{"formula": "Sc4Rh2CoPd", "sg": "R-3m", "case": "(10-10) surface, 5.2 Å film", "xc": "GGA-PBEsol", "density of states within about 0.2 eV of the Fermi energy [states/eV per atom]": 0.723}